Computed values

LiZrPdAl (P-43m) by rMS-RPBEl → theoretical VBM–CBM gap 0.00 eV
RbF (Fm-3m), on the lattice of CsF by PBE0 → theoretical VBM–CBM gap 7.75 eV; vs lab value: unstrained RbF (NaCl structure, Fm-3m): band gap 10.3 eV